Compound	Case	Method	Remark	Result
Rh(C2H4)2(acac)* on Rh(111) with 11.4 pre-adsorbed Al* per nm²	1.57 nm² cell, acac: acetylacetonate	rev-vdW-DF2	the surface itself rearranges; it may split as it lands; the layer has a lower arrangement that the search missed; the search may have missed a lower arrangement of the layer	adsorbate net charge from Bader charge analysis -4.73 e; ΔΦ_ads -0.72 eV; maximum harmonic vibrational wavenumber of the adsorbate 3074 cm-1
SiH2CH3 adsorbed on Si-terminated NbSi2(10-12) precovered with 5.2 I per nm²	1.53 nm² cell	rev-vdW-DF2	the layer rearranges into a higher form than its reference, and a lower one may exist	adsorbate net charge from Bader charge analysis -0.32 e; ΔΦ_ads 0.09 eV; maximum harmonic vibrational wavenumber of the adsorbate 3050 cm-1
Ta(NMe2)5 adsorbed on bare hexagonal La2O3(0001)	associative (non-dissociative) adsorption at 0.83 nm⁻²	r²SCAN+rVV10	-	Q_Bader(adsorbate), net -0.16 e; adsorption-induced vacuum level shift -0.06 eV
Al(CH3)2Cl adsorbed at Al/Ni-terminated NiAl(110) with 1.2 nm⁻² of pre-adsorbed iPr-dad	1.64 nm² cell, iPr-dad: 1,4-diisopropyl-1,4-diazabutadiene	rev-vdW-DF2	-	adsorbate net charge from Bader charge analysis -0.22 e; ΔΦ_ads 0.25 eV; maximum harmonic vibrational wavenumber of the adsorbate 3014 cm-1
TaBr adsorbed on C-precovered (9.3 nm⁻²) Al-terminated Al3Ta(110)	simulation cell of 1.4 nm² in the surface plane	rev-vdW-DF2	the surface itself rearranges; an adsorbed state may be short-lived; the layer has a lower arrangement that the search missed; the search may have missed a lower arrangement of the layer; may include a further rebuilding of the surface	adsorbate net charge from Bader charge analysis 1.18 e; maximum harmonic vibrational wavenumber of the adsorbate 248 cm-1
Ni(CO) surface species on a Ni2Al3(10-11) slab with aluminum termination	-	rev-vdW-DF2	-	adsorbate net charge from Bader charge analysis -1.86 e; ΔΦ upon adsorption (1 adsorbate per 1.21 nm²) 0.59 eV; maximum harmonic vibrational wavenumber of the adsorbate 1977 cm-1
adsorbed cyclo-C(CH2CH3)(O)CHCCHCH on the (100) surface of iridium	-	rev-vdW-DF2	-	adsorbate net charge from Bader charge analysis -0.75 e; ΔΦ upon adsorption (1 adsorbate per 1.19 nm²) -0.92 eV; maximum harmonic vibrational wavenumber of the adsorbate 3064 cm-1
Al(CH3)F on the Al/Ru-terminated (110) surface of RuAl	-	rev-vdW-DF2	some starts fell apart, so it may be short-lived	adsorbate net charge from Bader charge analysis 0.62 e; ΔΦ upon adsorption (1 adsorbate per 1.01 nm²) 0.28 eV; maximum harmonic vibrational wavenumber of the adsorbate 2981 cm-1
MoO2F2 adsorbed on Mo(110) precovered with 10.7 NH per nm²	1.12 nm² cell	rev-vdW-DF2	the layer rearranges into a higher form than its reference, and a lower one may exist	adsorbate net charge from Bader charge analysis -1.85 e; ΔΦ_ads 1.14 eV; maximum harmonic vibrational wavenumber of the adsorbate 600 cm-1
NiCp2 adsorbed on bare monoclinic ZrO2(-111)	associative (non-dissociative) adsorption at 0.75 nm⁻²	r²SCAN+rVV10	-	Q_Bader(adsorbate), net 0.06 e; adsorption-induced vacuum level shift -0.67 eV; adsorbate magnetic moment, Hirshfeld spin analysis, magnitude 1.94 Bohr magnetons
Co(PF3)3(ads) on Co(0001)	-	rev-vdW-DF2	a bond is so stretched that an adsorbate may be little more than its pieces; a ligand is bound by another atom than usual; some starts fell apart, so it may be short-lived	adsorbate net charge from Bader charge analysis -0.16 e; ΔΦ upon adsorption (1 adsorbate per 1.33 nm²) 0.08 eV; maximum harmonic vibrational wavenumber of the adsorbate 813 cm-1
Ru(C6H6)(chd) adsorbed on Ru(10-15) precovered with 5.9 NH per nm²	1.69 nm² cell, chd: 1,3-cyclohexadiene	rev-vdW-DF2	the layer rearranges into a higher form than its reference, and a lower one may exist; the search may have missed a lower arrangement of the layer	adsorbate net charge from Bader charge analysis -0.36 e; ΔΦ_ads -0.25 eV; maximum harmonic vibrational wavenumber of the adsorbate 3081 cm-1
SiHI2 adsorbed on CsCl-type RuSi(110), Ru/Si termination, Cl precoverage 7.2 nm⁻²	simulation cell of 0.97 nm² in the surface plane	rev-vdW-DF2	the layer rearranges into a higher form than its reference, and a lower one may exist	adsorbate net charge from Bader charge analysis 0.22 e; ΔΦ_ads -0.38 eV; maximum harmonic vibrational wavenumber of the adsorbate 2184 cm-1
SiH3CH3 on the Si-terminated (112) surface of tetragonal MoSi2 bearing 4.0 PF3 species per nm²	simulation cell of 1.24 nm² in the surface plane	rev-vdW-DF2	the surface itself rearranges; the layer rearranges into a lower form than its reference; the layer has a lower arrangement that the search missed; the search may have missed a lower arrangement of the layer	adsorbate net charge from Bader charge analysis 0.10 e; ΔΦ_ads -0.48 eV; maximum harmonic vibrational wavenumber of the adsorbate 3041 cm-1
Ta(CH3O)5(NH2) on N-terminated ε-TaN(10-11)	-	rev-vdW-DF2	some starts fell apart, so it may be short-lived	adsorbate net charge from Bader charge analysis -1.04 e; ΔΦ upon adsorption (1 adsorbate per 1.96 nm²) -0.99 eV; maximum harmonic vibrational wavenumber of the adsorbate 3445 cm-1
SiHCl3 adsorbed at the bare (100) facet of MgO	associative (non-dissociative) adsorption at 0.71 nm⁻²	r²SCAN+rVV10	a bond of the surface opens	Q_Bader(adsorbate), net -0.12 e; adsorption-induced vacuum level shift 1.00 eV
SiH2Cl2 adsorbed on hydroxylated tetragonal SrTiO3(001), SrO-ended, with 3.3 OH that bridge two Sr and 3.3 lattice OH per nm²	coverage 0.83 per nm², intact	r²SCAN+rVV10	partly dissociated, with a bond stretched by over 18%; the real surface's reconstruction is left out; the surface is metastable, as it has a lower form; at best metastable, as a reacted form is lower in r2SCAN+rVV10; a bond of the surface opens	Q_Bader(adsorbate), net -0.01 e; adsorption-induced vacuum level shift 1.86 eV
C2H6 adsorbed on amorphous Al2O3 with 7.2 F per nm²	associative (non-dissociative) adsorption at 0.90 nm⁻²	r²SCAN+rVV10	one small patch, and a learned potential made the glass; the surface is metastable, as it has a lower form	Q_Bader(adsorbate), net 0.02 e; adsorption-induced vacuum level shift -0.38 eV
Zr(CH3O)(CH3)/ZrSi2(021) (c < a < b setting, Si-terminated)	-	rev-vdW-DF2	-	adsorbate net charge from Bader charge analysis 0.61 e; ΔΦ upon adsorption (1 adsorbate per 0.92 nm²) -0.76 eV; maximum harmonic vibrational wavenumber of the adsorbate 2980 cm-1
HCl adsorbed on Cl-precovered (9.5 nm⁻²) Si-terminated NiSi2(111)	simulation cell of 1.15 nm² in the surface plane	rev-vdW-DF2	the surface itself rearranges	adsorbate net charge from Bader charge analysis -0.01 e; ΔΦ_ads 0.29 eV; maximum harmonic vibrational wavenumber of the adsorbate 2733 cm-1
AlH(CH3) adsorbed on Al-terminated D023-ZrAl3(110)	-	rev-vdW-DF2	-	adsorbate net charge from Bader charge analysis -0.56 e; ΔΦ upon adsorption (1 adsorbate per 1.47 nm²) -0.01 eV; maximum harmonic vibrational wavenumber of the adsorbate 3015 cm-1
SiMe2(NMe2)2 adsorbed on fluorinated bixbyite Y2O3(111), with 3.1 bridging F per nm²	associative (non-dissociative) adsorption at 0.52 nm⁻²	r²SCAN+rVV10	-	Q_Bader(adsorbate), net 0.00 e; adsorption-induced vacuum level shift -0.52 eV
SiH2Cl2 adsorbed on Ge(110)-(1×1)-H with monolayer H termination of the top Ge atoms	associative (non-dissociative) adsorption at 0.74 nm⁻²	r²SCAN+rVV10	-	Q_Bader(adsorbate), net -0.01 e; adsorption-induced vacuum level shift -0.05 eV
hexafluoroacetylacetone (enol) adsorbed on β-Si3N4(0001) with 6.0 OH and 6.0 NH per nm²	associative (non-dissociative) adsorption at 0.67 nm⁻²	r²SCAN+rVV10	the surface is metastable, as it has a lower form	Q_Bader(adsorbate), net -0.02 e; adsorption-induced vacuum level shift -0.20 eV